formula & system & functional & remark & result \\
\hline
substitutional Hf at a site 4.6 Å below the Mo(100) surface & - & RPBE on rescaled rev-vdW-DF2 geometries & the same calculation in rev-vdW-DF2 missed its lab check on pure metals & Hf-for-Mo substitution energy vs. solid hafnium and molybdenum 0.00 eV \\
Ru_Si in NiSi(010) (Ni/Si-terminated, site depth 5.0 Å) & b < a < c setting & rev-vdW-DF2 & this method missed its lab check on pure metals & Ru-for-Si substitution energy vs. solid ruthenium and silicon 2.76 eV \\
Pd_Ti in C49-TiSi2(021) (Si termination, site depth 1.3 Å) & a < c < b, off-site Pd after relaxation & BEEF-vdW on rescaled rev-vdW-DF2 geometries & the same calculation in rev-vdW-DF2 missed its lab check on pure metals; the real surface would probably be partly covered by its own adatoms & Pd-for-Ti substitution energy vs. solid palladium and titanium 1.45 eV; segregation energy relative to the equivalent site 4.5 Å below the surface (negative if this site is favored) -1.09 eV \\
Ag in place of one Ti atom 5.1 Å below the Si/Ti-terminated Ti5Si3(0001) surface & - & BEEF-vdW on rescaled rev-vdW-DF2 geometries & the same calculation in rev-vdW-DF2 missed its lab check on pure metals; not fully relaxed & Ag-for-Ti substitution energy vs. solid silver and titanium 1.95 eV \\
palladium replacing one tantalum atom 3.7 Å below the nitrogen-terminated (10-11) face of ε-phase TaN & - & BEEF-vdW on rescaled rev-vdW-DF2 geometries & the same calculation in rev-vdW-DF2 missed its lab check on pure metals; metastable, as a structure with a displaced host atom lies over 1 eV lower & Pd-for-Ta substitution energy vs. solid palladium and tantalum 4.97 eV \\
Sb substituting for one Al atom in the outermost atomic layer of Al-terminated NiAl(100) & - & rev-vdW-DF2 & this method missed its lab check on pure metals; the clean slab may be magnetic; run without spin, though it may be magnetic; metastable, as the impurity lies lower away from the site & substitution energy of Sb for Al (Sb referenced to gas-phase SbH3 minus 3/2 H2, Al to solid Al) -1.62 eV \\
substitutional S at a top-layer Ru site of Al/Ru-terminated RuAl(110) & S does not stay on-site when relaxed & BEEF-vdW on rescaled rev-vdW-DF2 geometries & the same calculation in rev-vdW-DF2 missed its lab check on pure metals; metastable, as the impurity lies lower away from the site & reaction energy for substituting S for Ru, consuming H2S(g) and releasing H2(g) and Ru(s) -0.87 eV; segregation energy relative to the equivalent site 4.2 Å below the surface (negative if this site is favored) -2.48 eV \\
one Nb atom replacing one Si atom 0.4 Å under the Si-terminated (10-12) face of TaSi2 & - & RPBE on rescaled rev-vdW-DF2 geometries & the same calculation in rev-vdW-DF2 missed its lab check on pure metals & Nb-for-Si substitution energy vs. solid niobium and silicon 1.51 eV; segregation energy relative to the equivalent site 4.2 Å below the surface (negative if this site is favored) -0.29 eV \\
Pd_Ir in IrAl(110) (Al/Ir-terminated, site depth 2.3 Å) & - & r²SCAN+rVV10 on rescaled rev-vdW-DF2 geometries & the same calculation in rev-vdW-DF2 missed its lab check on pure metals & Pd-for-Ir substitution energy vs. solid palladium and iridium 0.18 eV; segregation energy relative to the equivalent site 4.4 Å below the surface (negative if this site is favored) -0.40 eV \\
Nb_Ti in TiSi(210) (Si/Ti-terminated, site depth 0.4 Å) & cell axes ordered b < c < a & rev-vdW-DF2 & this method missed its lab check on pure metals & Nb-for-Ti substitution energy vs. solid niobium and titanium 0.42 eV; segregation energy relative to the equivalent site 5.1 Å below the surface (negative if this site is favored) 0.14 eV \\
H_Ru substitutional defect in the outermost plane of the stepped Ru(10-15) facet & vacancy formation included, H at the side of the vacancy & BEEF-vdW on rescaled rev-vdW-DF2 geometries & the same calculation in rev-vdW-DF2 missed its lab check on pure metals & substitution energy E_sub, H on Ru site, μ_H = ½ μ(H2, gas), μ_Ru = μ(bulk Ru) 0.17 eV; segregation energy relative to the equivalent site 3.9 Å below the surface (negative if this site is favored) -2.46 eV \\
one Ga atom replacing one Sc atom 4.8 Å under the Sc-terminated (010) face of ScSi & axes labelled so that c < a < b & r²SCAN+rVV10 on rescaled rev-vdW-DF2 geometries & the same calculation in rev-vdW-DF2 missed its lab check on pure metals; run without spin, though it may be magnetic & substitution energy of Ga for Sc (Ga referenced to gas-phase GaH3 minus 3/2 H2, Sc to solid Sc) 1.61 eV \\